Simulation summary

| Compound | Space group | Case | Method | Result |
|---|---|---|---|---|
| YAuOS | Cmme | - | PBEsol | mass per unit volume 8.116 g/cm³; average nearest-neighbour interatomic distance 2.309 Å; unit-cell parameter a 5.532 Å; b lattice parameter 5.542 Å; unit-cell edge length c 8.915 Å; ⟨d_NN⟩ (Y site, 4-fold coordination) 2.240 Å |
| tetragonal Ga2Ni2PtIrTi2 | P-4m2, no. 115 | in the unit cell of Ti2IrPtNi2Al2 | r2SCAN | D(E) averaged from about 0.2 eV below to about 0.2 eV above E_F 0.770 states/eV per atom |